Calculated properties

methyl-terminated OSG (SiCOH) with Me/Si ≈ 0.67 (Si27C18O45H54 cell), reaction Si-CH3 + H2S → Si-SH + CH4 of one molecule with one Si-CH3 bond, one bond chosen as representative, 1.85 Å long, coordination 3 O + 1 C at the attacked Si and 3 H + 1 Si at the leaving C, angles to the bond at that C 108°, 112°, 113° / r²SCAN on r²SCAN+rVV10 geometries (remark: not checked against measurements; the glass is a bond-switching model) / relative energy ΔE of the reactant complex (free gas + empty glass = 0) -0.04 eV
bare C54-TiSi2(001), reaction MoO2Cl2 → MoOCl* + O* + Cl* (in which further bonds part too), 1.57 nm² cell, gas at 10 Pa / transition-state theory on r²SCAN+rVV10 (remark: this method missed its lab check on sticking probabilities; a lower path may exist; other bonds change too; the slab has a lower form; with estimated vibrations) / Arrhenius activation energy referenced to the adsorbed state at 250 °C 0.18 eV / log₁₀ of the Arrhenius prefactor for the surface reaction starting from the adsorbed state, in s⁻¹, at 250 °C 12.7 / decadic logarithm of the rate coefficient in s⁻¹ for reaction out of the adsorbed state at 250 °C 10.9 / log10 of the reverse rate constant in s⁻¹ at 250 °C 4.1 / log10 γ (γ = reaction probability per collision) at 250 °C 0.0
bare Cu(111), surface Cu atom (bonded to 9 Cu, and to Ge and I of the adsorbate; level with the adsorbate-free surface's top heavy atom) beside reacted GeI4 (split into GeI (on Cu) and 3 × I (on Cu)), coverage 1.14 per nm² / r²SCAN ΔSCF on r²SCAN+rVV10 geometries (remark: its lab check passed, but had no case like this; other products may be lower) / Cu 2p3/2 binding energy (referenced to the Fermi level, calibrated to one measured line) 932.82 eV / Cu 2p3/2 binding energy shift relative to the substrate peak 0.02 eV / Cu 2p3/2 core-level shift excluding final-state screening, relative to the same line of the substrate -0.10 eV / final-state component of the Cu 2p3/2 CLS (referenced to the substrate line) 0.12 eV
an extra Cu atom in amorphous GeSe, Fermi level at mid-gap / r²SCAN+rVV10 on r²SCAN geometries (remark: not checked against measurements; a learned potential made the glass; no lower charge was tried) / most stable charge state -1 e
amorphous InGaZnO_x (In/Ga/Zn molar ratio 2/2/1), In atom (bonded to 5 O at 2.06 to 2.21 Å), sample 1, generated by quenching, no defect introduced / r2SCAN meta-GGA (remark: such values missed their lab check, which had only other elements; a learned potential made the glass) / ¹¹⁵In C_Q -215 MHz / asymmetry ηQ of the quadrupole coupling tensor 0.26
gaseous PH2(OiPr), name: isopropoxyphosphine / ωB97M-V//ωB97X-D3(BJ) / energy of the relaxed cation relative to the cation at the neutral geometry -1.13 eV
low-density a-InGaZnO4 model with ρ = 5.53 g·cm⁻³, O atom (neighbours Ga at 1.84 Å (which has 3 O), Zn at 1.95 Å (4 O), In at 2.16 Å (6 O); 3.06 Å from the defect) at an O vacancy (charge 0; the missing O was bonded to 1 In, 2 Ga and 1 Zn; nearest metals Ga at 1.7 Å, Zn at 1.8 Å, In at 2.4 Å, Ga at 2.5 Å and Ga at 3.4 Å), broadening width 1 eV, energies corrected to reproduce the experimental peak in ZnO / LAK with a full core hole on r²SCAN geometries (remark: not checked against measurements; a learned potential made the glass) / O K-edge absorption cross section at the 1st of 3 peaks 0.67 Mb / σ_abs at O K-edge peak 2 of 3 0.73 Mb / maximum cross-section of the 3rd of 3 peaks in the O K-edge absorption spectrum 0.57 Mb
In2O3 (amorphous), O atom (bonded to 3 In at 2.08 to 2.19 Å), sample 3, generated by quenching, no defect introduced / r2SCAN meta-GGA (remark: such values missed their lab check; a learned potential made the glass) / oxygen-17 quadrupolar coupling C_Q 4.24 MHz / asymmetry ηQ of the quadrupole coupling tensor 0.32
isolated P⁰–As⁰ atom pair, putative electronic ground state / scalar-relativistic r²SCAN / E(HOMO) at a distance of 1.8 Å -7.09 eV / E(HOMO) at a distance of 2 Å -7.06 eV
hydroxylated monoclinic HfO2(-111) with 2.3×10¹⁴ cm⁻² terminal and 2.3×10¹⁴ cm⁻² bridging OH groups, reaction O-Hf(C5H5)(NMe2)2* + H2O → O-Hf(C5H5)(NMe2)(OH)* + HNMe2 (co-reactant's ligand exchange; following O-H* + HfCp(NMe2)3 → O-Hf(C5H5)(NMe2)2* + HNMe2; the grafted Hf is bonded to two O of the surface), surface supercell of 1.31 nm² / ωB97M-V//r²SCAN+rVV10 (remark: not checked against measurements) / pre-reaction adsorption energy, negative when bound -1.34 eV / reaction energy from separated reactants to separated products -1.02 eV / reaction energy from separated reactants to adsorbed products, before desorption -0.03 eV
amorphous In-Ga-Zn oxide (In:Ga:Zn = 3:1:1), In atom (bonded to 5 O; 2.87 Å from the defect) at an O vacancy holding one H (charge +1; as H on metal; the missing O was bonded to 3 In and 1 Ga; nearest metals Ga at 2.0 Å, In at 2.3 Å, In at 2.4 Å, In at 2.5 Å and In at 2.9 Å) / r2SCAN meta-GGA (remark: such values missed their lab check, which had only other elements; a learned potential made the glass) / ¹¹⁵In C_Q 188 MHz / asymmetry ηQ of the quadrupole coupling tensor 0.51
GaN (space group P63mc), ordered alloy with Sc on 1 of 2 Ga sites, wurtzite structure, neutral GaScN2 cell of symmetry P3m1, Sc fills whole (0001) planes, in shear on (10-10) along [-12-10], other stresses relaxed / RPBE (remark: not checked against measurements; earlier instabilities weren't tested) / theoretical shear strength at the first true-stress peak 8.16 GPa / engineering shear strain γm corresponding to the stress maximum 21 % / change in ideal shear strength relative to the pure host -56.1 %
aqueous reaction of the HF2⁻ ion with Al(OH)2(H2O)–OSi(OH)3 (a molecular model of aluminum silicate) to cleave the Al–O linkage, pathway with the entering group first bound to the metal, at 1 M etchant with 3 more explicit waters / PBE0-D3(BJ)/SMD//B3LYP-D4 (remark: this method missed its lab check; the change with temperature is unreliable; the metal has fewer neighbors than in many solids, so may react far more easily than its film; the metal may hold too few waters; ωB97M-V's barriers on metals are below measured ones; forms with a further bridge, which can be much lower, were left out) / log10 of the reaction rate per bond in 1/s from the Eyring equation at 80 °C with 1 M etchant 4.2
amorphous HfO2 MIM capacitor with Pt(111) electrodes, model's 30 O atoms bonded to four Hf in the amorphous HfO2 in a stack / PBEsol on r²SCAN geometries (remark: atoms' shifts narrowly missed their lab check; one small model of the interface; the stack has a lower, rebuilt form; the shift's zero is unsure by a few tenths of an eV) / average initial-state O 1s chemical shift referenced to the mean peak position in amorphous HfO2 between 3 and 5.5 Å from the metal 0.12 eV / minimum initial-state contribution to the O 1s binding-energy shift, measured from the mean line 3 to 5.5 Å into the amorphous HfO2 from the metal -0.35 eV / highest oxygen 1s core-level binding-energy shift (initial state) from the average over the amorphous HfO2 region 3 to 5.5 Å from the metal 0.46 eV
a-In-Ga-Zn-O (In:Ga:Zn = 2:1:2) containing an H_i defect, averaged over the O sites of 1 Ga + 3 Zn type / r2SCAN meta-GGA (remark: a learned potential made the glass; not checked against measurements) / site energy relative to the O-site mean in charge state +1 0.04 eV
gas-phase dissociation ZrCpBr3 → ZrCpBr2 + Br / r²SCAN-D4//ωB97X-D3(BJ) (remark: not checked against measurements) / bond dissociation energy D_0 4.08 eV
silicon-I, interstitial Y atom, net spin moment: 1 μB for charge +2, 2 μB for charge +1 / HISS (remark: the spin is unsure; such values missed their lab check) / vertical emission energy for radiative electron capture at charge state +2 0.51 eV / E_abs for electron photoemission to the conduction band from q = +1 (vertical) 0.64 eV / vertical luminescence energy for valence-band hole capture, initial defect charge +1 0.77 eV / vertical optical ionization energy, hole to the valence band, initial charge state +2 0.91 eV
reaction BOF2(g) + e⁻ → BOF⁺(g) + F(g) + 2e⁻ / r²SCAN-D4//ωB97X-D3(BJ) (remark: not checked against measurements) / thermochemical onset at 0 K 16.20 eV
gaseous isopropoxodimethylaluminium dimer ([AlMe2(OiPr)]2), O atom (bonded to C and 2 Al; one of 2 alike), single molecule in vacuum / HSE06 ΔSCF on r²SCAN+rVV10 geometries (remark: its lab check passed, but lacked some of these elements) / O 1s CEBE (vs. vacuum, calibrated to one measured line) 537.72 eV / O 1s chemical shift referenced to the oxygen atom bonded to 2 H in the free H2O molecule -2.18 eV
clean W(110) surface, HfCl4 adsorbed on a full inhibitor layer of 1,2,4-triazole (bound by triazole → C2H3N3*; 2.7 per nm²), supercell area of 1.48 nm² / transition-state theory on r²SCAN+rVV10 (remark: not checked against measurements; with estimated vibrations) / Arrhenius parameter Ea of molecular desorption at 250 °C 1.60 eV / log10 of the frequency factor for molecular desorption in s⁻¹ at 250 °C 18.3 / common logarithm of k_des in s⁻¹ for the molecularly adsorbed species leaving intact at 150 °C -0.7 / common logarithm of k_des in s⁻¹ for the molecularly adsorbed species leaving intact at 250 °C 2.9 / common logarithm of k_des in s⁻¹ for the molecularly adsorbed species leaving intact at 350 °C 5.4
amorphous InGaZnO_x (In/Ga/Zn molar ratio 5/1/6), O atom (bonded to 2 In, 1 Ga and 1 Zn; 2.84 Å from the defect) at an O vacancy holding one H (charge -1; as H on metal; the missing O was bonded to 1 In, 1 Ga and 1 Zn; nearest metals In at 1.7 Å, In at 2.0 Å, In at 2.3 Å, Zn at 2.3 Å and Zn at 3.7 Å) / r2SCAN meta-GGA (remark: such values missed their lab check; a learned potential made the glass; the structure isn't a minimum in HSE06; metals trap two of the electrons, and in HSE06 such forms are almost never as stable as charge +1) / oxygen-17 quadrupolar coupling C_Q 3.23 MHz / asymmetry ηQ of the quadrupole coupling tensor 0.43
ZB gallium arsenide, interstitial H atom adjacent to a vacancy on the Ga sublattice, charge -1, spin 1/2, about Cs symmetry, nucleus: As with 4 Ga at 2.45 to 2.47 Å, 4.14 Å from the atom with the most spin, mean of 2 alike / HSE06 hybrid DFT (remark: probably depends on the cell's size; rough, as it's sensitive to the k-mesh) / ⁷⁵As nuclear quadrupole coupling constant -5.39 MHz / asymmetry of the EFG tensor 0.86
polar orthorhombic ZrO2 doped with 6.25% Sc (cation-site basis) with both compensating (1.56%) and uncompensated (1.56%) vacancies on the O sites, 0 GPa, Zr30Sc2O62 quasirandom supercell, single configuration / HSE06 hybrid DFT (remark: not checked against measurements) / calculated Eg (counting any defect levels) 2.28 eV
amorphous SiO2 with 4.1 OH per 100 Å² of surface, (cyclopentadienyl)tris(dimethylamido)hafnium adsorbed on a full inhibitor layer of butyltrihydroxysilane (bound by Si(nBu)(OH)3 + H* → SiC4H11O2* + H2O; 2.8 per nm²), less one molecule per cell,, supercell area of 1.45 nm² / transition-state theory on HSE06-D3(BJ)//r²SCAN+rVV10 (remark: not checked against measurements; a better pose may have been missed; one patch of a glass that a learned potential made; the slab has a lower form; with estimated vibrations) / Arrhenius parameter Ea of molecular desorption at 250 °C 0.75 eV / common logarithm of k_des in s⁻¹ for the molecularly adsorbed species leaving intact at 150 °C 10.1 / common logarithm of k_des in s⁻¹ for the molecularly adsorbed species leaving intact at 250 °C 11.8 / common logarithm of k_des in s⁻¹ for the molecularly adsorbed species leaving intact at 350 °C 13.0